DFT results

1. Zr(NEtMe)4 adsorbed on a free monolayer of WSe2, adsorbed as the whole molecule, 0.66 per square nanometre: ωB97M-V//r²SCAN+rVV10 (remark: not checked against measurements) adsorption energy, defined as E(adsorbate/surface) − E(surface) − E(free adsorbate) -1.05 eV
2. hydroxylated monoclinic ZrO2(-111) (4.5 bridging OH per nm²) with adsorbed AsH3, adsorbed as the whole molecule, 0.75 per square nanometre: r²SCAN+rVV10 (remark: not checked against measurements) adsorption energy, defined as E(adsorbate/surface) − E(surface) − E(free adsorbate) -0.53 eV
3. SiMe3Cl adsorbed on fluorinated anatase TiO2(101), with 5.2 terminal F and 5.2 bridging F per nm², adsorbed as the whole molecule, 0.86 per square nanometre: RPBE-D3//r²SCAN+rVV10 (remark: not checked against measurements) adsorption energy, defined as E(adsorbate/surface) − E(surface) − E(free adsorbate) -0.38 eV
4. O atom adsorbed on the clean Ta(110) surface, coverage of 0.81 nm⁻²: vdW-DF2 (remark: the same calculation in r2SCAN+rVV10 missed its lab check) adsorption energy, defined as E(adsorbate/surface) − E(surface) − E(free adsorbate) -7.75 eV, energy of adsorption from half an isolated O2 molecule -5.05 eV
5. acetic acid adsorbed on hydroxylated β-Ga2O3(010), with 5.8 terminal OH and 5.8 bridging OH per nm², adsorbed as the whole molecule, 0.73 per square nanometre: RPBE-D3//r²SCAN+rVV10 (remark: not checked against measurements) adsorption energy, defined as E(adsorbate/surface) − E(surface) − E(free adsorbate) -1.13 eV
6. InCl3 adsorbed on a bare amorphous InGaZnO4 slab, adsorbed as the whole molecule, 0.86 per square nanometre: HSE06-D3//r²SCAN+rVV10 (remark: not checked against measurements; one small patch, and a learned potential made the glass; counts from the monomer, though the vapour can be largely dimers) adsorption energy, defined as E(adsorbate/surface) − E(surface) − E(free adsorbate) -3.50 eV
7. CH3NCH2* on tetragonal MoSi2(110) (Mo/Si termination): RPBE//rev-vdW-DF2 (remark: the same calculation in rev-vdW-DF2 missed its lab check) energy of adsorption (negative = exothermic) -1.02 eV, reaction energy to form it from the gases CH4, NH3 and H2 2.30 eV
8. adsorbed Al(C2H5)2(acac) on the mixed Al/Sc-terminated Al3Sc(111) surface, acac: acetylacetonate: r²SCAN+rVV10//rev-vdW-DF2 (remark: the same calculation in rev-vdW-DF2 missed its lab check) energy of adsorption (negative = exothermic) -1.57 eV, formation energy w.r.t. Al(s) + CH4(g) + H2O(g) + H2(g) 5.57 eV
9. CH3C(CH2)OH adsorbate on Ru(0001): RPBE//rev-vdW-DF2 (remark: the same calculation in rev-vdW-DF2 missed its lab check) energy of adsorption (negative = exothermic) -0.27 eV, reaction energy to form it from the gases CH4, H2O and H2 3.45 eV
10. NH2 adsorbed on Si(100)-(2×1), with one NH2 and one H on each dimer, and every NH2 on the same side of the row, adsorbed as the whole molecule, 0.85 per square nanometre: r²SCAN+rVV10 (remark: not checked against measurements; at best metastable, as a reacted form is lower in r2SCAN+rVV10; a bond of the surface opens) adsorption energy, defined as E(adsorbate/surface) − E(surface) − E(free adsorbate) -1.80 eV
11. WCl5 adsorbed on TiN(111) terminated by a NH monolayer that continues the N sublattice, adsorbed as the whole molecule, 1.08 per square nanometre: vdW-DF2 (remark: not checked against measurements; an idealized termination) adsorption energy, defined as E(adsorbate/surface) − E(surface) − E(free adsorbate) -1.49 eV
12. SF6 adsorbed on OH-terminated amorphous Al2O3 (7.2 OH nm⁻²), adsorbed as the whole molecule, 0.90 per square nanometre: ωB97M-V//r²SCAN+rVV10 (remark: not checked against measurements; one small patch, and a learned potential made the glass; the surface is metastable, as it has a lower form; a bond of the surface opens) adsorption energy, defined as E(adsorbate/surface) − E(surface) − E(free adsorbate) -0.42 eV
13. MoOCl4 on clean C54-TiSi2(001), adsorbed as the whole molecule, 0.64 per square nanometre: r²SCAN+rVV10 (remark: not checked against measurements; partly dissociated, with a bond stretched by over 18%; the thin slab distorts; the surface is metastable, as it has a lower form; at best metastable, as a reacted form is lower in r2SCAN+rVV10) adsorption energy, defined as E(adsorbate/surface) − E(surface) − E(free adsorbate) -6.88 eV
14. acetic acid adsorbed on bare β-Si3N4(0001), adsorbed as the whole molecule, 0.67 per square nanometre: ωB97M-V//r²SCAN+rVV10 (remark: not checked against measurements; the surface is metastable, as it has a lower form; at best metastable, as a reacted form is lower in r2SCAN+rVV10) adsorption energy, defined as E(adsorbate/surface) − E(surface) − E(free adsorbate) -2.93 eV
15. CoCp(CO)2 adsorbed on Mo(110), with half a layer of O in threefold hollows (2×1), adsorbed as the whole molecule, 0.89 per square nanometre: vdW-DF2 (remark: not checked against measurements) adsorption energy, defined as E(adsorbate/surface) − E(surface) − E(free adsorbate) -0.25 eV
16. WF6 adsorbed on amorphous HfO2 with 6.7 OH per nm², coverage 0.84 per nm², intact: rev-vdW-DF2//r²SCAN+rVV10 (remark: not checked against measurements; partly dissociated, with a bond stretched by over 18%; one small patch, and a learned potential made the glass; a bond of the surface opens) adsorption energy, defined as E(adsorbate/surface) − E(surface) − E(free adsorbate) -1.47 eV